{"compound": "TaW", "space_group": "Cm", "system": "(001) surface, ending in W over Ta and W", "method": "DFT-r2SCAN", "WF [eV]": 4.03}